First-principles data

- bare W(110) surface, Mo(CO)6 adsorbed on a full inhibitor layer of ethanol (bound by EtOH → C2H5O* + ½ H2; 6.7 per nm²), less one molecule per cell,, 1.48 nm² cell: optB88-vdW//r2SCAN+rVV10 (remark: not checked against measurements; the reference layer relaxed to a lower form) molecular adsorption energy, E(surface + molecule) − E(surface) − E(molecule) -0.41 eV
- a-SiO2 (4.1 Si-CH3/nm²), MoOCl4 adsorbed, 1.45 nm² cell: optB88-vdW//r2SCAN+rVV10 (remark: not checked against measurements; one patch of a glass that a learned potential made; the slab may have a lower form) molecular adsorption energy, E(surface + molecule) − E(surface) − E(molecule) -0.82 eV
- bare Mo(110) surface, (diisopropylamino)silane adsorbed on a full inhibitor layer of (dimethylamino)trimethylsilane (bound by SiMe3(NMe2) → SiC5H14N* + ½ H2; 2.0 per nm²), less one molecule per cell,, 1.54 nm² cell: r2SCAN+rVV10 (remark: not checked against measurements) molecular adsorption energy, E(surface + molecule) − E(surface) − E(molecule) -3.44 eV
- amorphous Al2O3 surface bearing 7.2 OH groups per nm², MoCl5 adsorbed on a full inhibitor layer of phenol (bound by phenol + OH* → C6H5O* + H2O; 3.6 per nm²), less one molecule per cell,, 1.11 nm² cell: r2SCAN+rVV10 (remark: not checked against measurements; one patch of a glass that a learned potential made; the slab has a lower form) molecular adsorption energy, E(surface + molecule) − E(surface) − E(molecule) -1.30 eV
- bare TiN(100), tricarbonyl(trimethylenemethane)ruthenium adsorbed on a full inhibitor layer of pivalic acid (bound by tBuCOOH → C5H9O2* + ½ H2; 3.9 per nm²), less one molecule per cell,, 1.78 nm² cell: rev-vdW-DF2//r2SCAN+rVV10 (remark: not checked against measurements) molecular adsorption energy, E(surface + molecule) − E(surface) − E(molecule) -0.32 eV
- amorphous Si3N4 with 4.3×10¹⁴ cm⁻² NH2 and 4.3×10¹⁴ cm⁻² NH, Mo(CO)6 adsorbed on a full inhibitor layer of acetic acid (bound by AcOH + NH2* → C2H3O2* + NH3; 4.3 per nm²), 1.16 nm² cell: optB88-vdW//r2SCAN+rVV10 (remark: not checked against measurements; one patch of a glass that a learned potential made; the slab has a lower form) molecular adsorption energy, E(surface + molecule) − E(surface) − E(molecule) -0.78 eV
- bare Cu(111) surface, p-toluidine adsorbed, 0.88 nm² cell: optB88-vdW//r2SCAN+rVV10 (remark: not checked against measurements) molecular adsorption energy, E(surface + molecule) − E(surface) − E(molecule) -1.10 eV
- bare Ru(0001) surface, (cyclopentadienyl)tris(dimethylamido)hafnium adsorbed on a full inhibitor layer of aniline (bound by aniline → C6H6N* + ½ H2; 1.9 per nm²), 1.57 nm² cell: r2SCAN+rVV10 (remark: not checked against measurements) molecular adsorption energy, E(surface + molecule) − E(surface) − E(molecule) -1.16 eV
- hydroxylated m-ZrO2(-111) slab carrying 4.5 bridging OH per nm², tetrakis(dimethylamido)hafnium adsorbed on a full inhibitor layer of butanal (bound by butanal + H* → C4H9O*; 3.0 per nm²), less one molecule per cell,, 1.33 nm² cell: rev-vdW-DF2//r2SCAN+rVV10 (remark: not checked against measurements) molecular adsorption energy, E(surface + molecule) − E(surface) − E(molecule) -1.51 eV
- chlorinated (-111) surface of monoclinic HfO2 with terminal and bridging Cl coverages of 2.3 and 6.9 nm⁻², respectively, MoOCl4 adsorbed, 1.31 nm² cell: ωB97M-V//r2SCAN+rVV10 (remark: not checked against measurements; includes the strain of a crowded layer) molecular adsorption energy, E(surface + molecule) − E(surface) − E(molecule) -0.71 eV
- amorphous TiO2 surface bearing 4.1 OH groups per nm², (dimethylamino)trimethylsilane adsorbed, 1.46 nm² cell: r2SCAN+rVV10 (remark: not checked against measurements; one patch of a glass that a learned potential made) molecular adsorption energy, E(surface + molecule) − E(surface) − E(molecule) -1.22 eV